{"formula": "Ba2S3", "sg": "I41md", "xc": "GLLB-SC", "remark": "doubtful", "electron effective mass [m_e]": 0.71}
{"formula": "tetragonal GeSi4C5", "sg": "#82", "case": "uniaxial [110] strain of -2%", "xc": "mBJ", "theoretical band gap [eV]": 2.15}
{"formula": "cubic Na3OCl", "sg": "#221", "case": "(111) in-plane biaxial strain of +2%, no out-of-plane cell relaxation", "xc": "PBEsol+D3(BJ)", "electron effective mass [m_e]": 0.35}
{"formula": "monoclinic In2Ga5As2Sb5", "sg": "#8", "case": "under biaxial strain of -0.5% in the (100) plane", "xc": "PET-OMat-S (machine-learned potential)", "energy relative to the unstrained cell [meV/atom]": 0.434, "mean in-plane stress, positive in tension [GPa]": -0.463}
{"formula": "Ga4Te3Se", "sg": "P3m1", "case": "+0.75% biaxial strain in the (0001) plane", "xc": "PBE+D3(BJ)", "remark": "doubtful: the gap is so narrow that the bands may be inverted", "hole mass (harmonic mean over directions) [m_e]": 0.135}
{"formula": "beta-tin germanium", "sg": "#141", "xc": "PBE", "density of states within about 0.2 eV of the Fermi level [states/eV per atom]": 0.411, "mean Fermi velocity [10⁵ m/s]": 13.10}
{"formula": "monoclinic Ti2AgAl5", "sg": "#3", "xc": "r2SCAN", "volume [Å³/atom]": 16.3}
{"formula": "hexagonal Be2YN2Cl", "sg": "#187", "case": "under biaxial strain of -0.8% in the (0001) plane", "xc": "PBE", "remark": "doubtful", "hole mass (harmonic mean over directions) [m_e]": 1.138}
{"formula": "hexagonal Fe7Sn4", "sg": "#187", "xc": "r2SCAN", "volume [Å³/atom]": 15.7}
{"formula": "Pt3Fe", "sg": "Pm-3m", "case": "on the lattice of Co3Fe", "xc": "PET-OMat-S (machine-learned potential)", "remark": "without LO-TO splitting", "highest zone-center phonon [cm-1]": 376}
{"formula": "tetragonal Rb2Sn2O5", "sg": "#123", "xc": "PBEsol", "density of states within about 0.2 eV of the Fermi level [states/eV per atom]": 0.112}
{"formula": "tetragonal KGaSe2", "sg": "#122", "case": "under biaxial strain of +1.6% in the (001) plane", "xc": "HSE06@PBE", "theoretical smallest direct gap [eV]": 2.462}